compound & case & theory & remark & result \\
\hline
cleavage of the Ge–O bond by aqueous OH⁻ in the Ge(OH)F$_2$-OGe(OH)$_3$ cluster model of GeO$_2$ & 3 additional explicit waters, etchant concentration 1 mol/L, associative mechanism, alternative to the lowest-energy path located & ωB97M-V/SMD//B3LYP-D4 & this method missed its lab check & Δ‡G at 25 °C (greatest increase from the reactants or any preceding local minimum) 59.4 kJ mol⁻¹ \\
cleavage of the Ge–O bond by aqueous HF$_2$⁻ in the Ge(OH)$_3$-OGe(OH)$_3$ cluster model of GeO$_2$ & associative pathway, 3 additional explicit waters, etchant concentration 1 mol/L & ωB97M-V/C-PCM//B3LYP-D4 & this method missed its lab check & Δ‡G at 25 °C (greatest increase from the reactants or any preceding local minimum) 17.0 kJ mol⁻¹; log10(k$_{Eyring}$/s⁻¹) per bond at 25 °C with 1 mol/L etchant 9.8 \\
reaction of the silicon oxynitride model cluster Si(OSiH$_3$)(NH$_2$)$_2$-NHSiH$_3$ with H$_3$PO$_4$ in water to break the Si–N bond & associative pathway, 3 additional explicit waters, etchant concentration 1 mol/L & ωB97M-V/SMD//B3LYP-D4 & this method missed its lab check; probably overstates the barrier, as another protonated group would leave first; ωB97M-V's Si-N barriers are far below those from measured etch rates & Δ‡G at 25 °C (greatest increase from the reactants or any preceding local minimum) 44.2 kJ mol⁻¹; log10(k$_{Eyring}$/s⁻¹) per bond at 25 °C with 1 mol/L etchant 5.0 \\
Si–C bond-breaking reaction of Si(OH)$_3$-CH$_2$Si(OH)$_3$ (a cluster modeling SiC or SiCO) with OH⁻ in water & associative pathway, 3 additional explicit waters, etchant concentration 1 mol/L & r2SCAN-D4/SMD//B3LYP-D4 & this method missed its lab check & Δ‡G at 25 °C (greatest increase from the reactants or any preceding local minimum) 104.7 kJ mol⁻¹; log10(k$_{Eyring}$/s⁻¹) per bond at 25 °C with 1 mol/L etchant -5.6 \\